First-principles data

When orthorhombic Ba₂GeSiP₄ (Pbca, orthorhombic) is calculated with DFT (r2SCAN), the theoretical density is 4.08 g/cm^3, the signed distance to the hull of all other phases (positive above) is 84 meV atom⁻¹ and the E_coh is 4.03 eV per atom.
We ran DFT (r2SCAN) on tetragonal Li₁₄MgF₁₆ (lithium magnesium fluoride) (I4/mmm, tetragonal) and found that its magnetization M is 0.00 μB per atom.
When monoclinic InAlSnO₄ (indium aluminum tin oxide) (C2/m, monoclinic) is calculated with r2SCAN+rVV10, the ΔH_f is -2.19 eV per atom.
We ran DFT (r2SCAN) on cubic Hf-V-Pd-Sn compound Hf₃VPd₄Sn₄ (P-43m, cubic) and found that its rigidity modulus is 55 GPa and its Young's modulus E is 145 GPa.